formula; symmetry; system; method; remark; result
Mg2 Te3 Zn1; #9; -; r²SCAN; signs depend on the cell's orientation; "SHG tensor component d33 -23.4 pm/V; SHG tensor component d12 -15.6 pm/V; SHG tensor component d11 15.5 pm/V; SHG tensor component d32 11.4 pm/V; SHG tensor component d31 10.6 pm/V; SHG tensor component d13 -0.18 pm/V"
Ca2ScNbO6; P21/c; at 300 K; r²SCAN; -; "median mean free path of heat carriers 26 nm; median group velocity vg of the heat carriers 3.8 km s⁻¹; median lifetime of the phonons responsible for heat conduction 5.8 ps"